Calculated properties

r²SCAN+U predicts that a disordered solid solution of Mo₀.₇₅Rh₀.₂₅O₂ in P4₂/mnm has a mean first-shell distance R for Mo–O pairs of 2.02 angstrom and a mean first-shell distance R for Rh–O pairs of 2.02 angstrom. r²SCAN+U predicts that a disordered solid solution of GdV₀.₃₇₅Ti₀.₆₂₅O₃ in Pnma has a mean first-shell distance R for V–O pairs of 2.09 angstrom and a mean first-shell distance R for Ti–O pairs of 2.01 angstrom.